Calculated properties

Within DFT-HSE06, K3NaAu2As2 (Pm) (at 4 GPa) is found to have a volume per atom of 25.1 Å³ per atom. monoclinic HfSbTe4 (No. 12) (C2/m chemical order, 67% hetero-pairs) was studied in rev-vdW-DF2, where its N(E) within ~0.4 eV of EF equals 0.453 states/eV per atom. Within MS2, tetragonal CdMnSi (No. 129) (remark: not the ground state) is found to have a N(E) within ~0.2 eV of EF of 0.609 states/eV per atom, an electron spin polarization in an energy window around EF of -6.35 % and a largest local magnetic moment (spin contribution) of 2.704 μB. Within rev-vdW-DF2, rhombohedral P2Zn (No. 160) is found to have a formation energy per atom of 0.14 eV/atom. Experiment gives P2Zn (phase not stated) a formation enthalpy of -24.3 kcal/mol (298 K). Within SG4, tetragonal Ba6O2SiSn (No. 123) (remark: without LO-TO splitting) is found to have a highest-frequency Γ mode without LO–TO splitting of 297 cm-1. Within OFR2, rhombohedral B2Nb (No. 166) (remark: doubtful: it includes the strain energy of another functional's geometry) is found to have a formation energy per atom of -0.67 eV/atom. Experimentally, B2Nb (P6/mmm) has a formation enthalpy of -251.2 kJ/mol (298 K). Within DFT-PBEsol, monoclinic MoS6SrW (No. 15) is found to have an energy relative to the C2 ordering of 0.008 meV atom⁻¹. tetragonal Ba2O6RuTi (No. 139) was studied in GAM, where its net spin moment equals 0.20 μ_B/atom. Within DFT-PBEsol, monoclinic Ni6PdPt (No. 8) is found to have a net spin moment of 0.60 μ_B/atom. Within rev-vdW-DF2, monoclinic S4Te2VZr2 (No. 8) is found to have a N(E) within ~0.2 eV of EF of 0.494 states/eV per atom, an electron spin polarization in an energy window around EF of 73.12 % and a largest local magnetic moment (spin contribution) of 1.154 μB. Within r2SCAN+D3(BJ), C2Cl16Si6 (P-1) (at 4.5 GPa) is found to have a length of lattice vector a of 7.996 Å, a lattice constant b of 8.367 Å, a c-axis length of 8.517 Å, a density ρ of 2.588 g/cm³, an average nearest-neighbor distance of 1.968 Å and a shortest bond length from Cl to its first coordination sphere of 2.001 Å. Within MS2, V3Ta2Al (P4/mmm) (remark: doubtful: it includes the strain energy of another functional's geometry) is found to have a formation energy per atom of -0.07 eV/atom. cubic F6KSb (No. 225) was studied in SevenNet-0 (machine-learned potential), where its G_VRH equals 1.18 GPa, its E_Hill equals 3.37 GPa, its C11 equals 11.54 GPa, its C12 equals 5.40 GPa, its C44 equals 0.55 GPa and its Poisson's ratio from the Hill-averaged bulk and shear moduli equals 0.424. Within DFT-r2SCAN, Ta5VCr2 (I4/mmm) (+1.5% biaxial strain in the (110) plane) is found to have a perpendicular strain ε⊥ along the (110) normal of -1.754 %. Hg4S2SeTe (P3m1) was studied in PET-MAD-S 1.6 (machine-learned potential), where its compression modulus equals 47 GPa. Within rVV10, monoclinic C18H10Cl2N2O4 (No. 14) (at a pressure of 4 GPa) (remark: doubtful: a label or description may not fit the structure that was computed) is found to have a theoretical bandgap of 0.00 eV.